Calculated properties

compound & space group & theory & result \\
\hline
calcium technetium oxide (Ca$_3$TcO$_6$) & R-3, No. 148 & r2SCAN meta-GGA & magnetic moment per atom 0.1 Bohr magnetons per atom \\
NiPt2 & Pnma & r2SCAN meta-GGA & PDOS(E$_F$) of nickel 3d orbitals per eV per atom of Ni 0.57; PDOS(E$_F$) of platinum 5d orbitals per eV per atom of Pt 0.57 \\
Ba2Zr7O16 & R-3 & HSE06 hybrid DFT & calculated band gap 5.4 eV \\
WMnCo intermetallic & Imma, No. 74 & r2SCAN meta-GGA & electron occupation of the 5d subshell per tungsten atom 5.1; W 5d-band center vs. E$_F$ (occupied states) -2.75 eV; electron occupation of the 3d subshell per manganese atom 5.7; Mn 3d-band center vs. E$_F$ (occupied states) -3.05 eV; electron occupation of the 3d subshell per cobalt atom 7.8; Co 3d-band center vs. E$_F$ (occupied states) -2.37 eV \\
C$_{18}$H$_8$Ag$_3$N$_3$O$_3$ & C2/c, No. 15 & r2SCAN+rVV10 & electron DOS effective mass 3.5 m_0; N$_C$ (300 K) 1.6e+20 per cm³; energy distance from the lowest conduction band to the next 0.03 eV; hole effective mass m$_p$* 2.5 m_0; density of states effective mass of holes 2.5 m_0; effective valence band density of states (300 K) 9.8e+19 per cm³ \\
ScAm(BO3)2 & R-3 & HSE06 hybrid DFT & calculated band gap 3.1 eV \\
lanthanum rhodium arsenide (La$_4$Rh$_7$As$_6$) & Im-3m, No. 229 & r2SCAN meta-GGA & ħω_p 2.34 eV; rms Fermi velocity ⟨v_F²⟩^(1/2) 2.65 ×10⁵ m/s; λ × ρ$_0$ 25.0 ×10⁻¹⁶ Ω m² \\
C$_9$H$_{10}$BF$_3$N$_3$P & P2$_1$, No. 4 & r2SCAN+rVV10 & calculated band gap 3.4 eV \\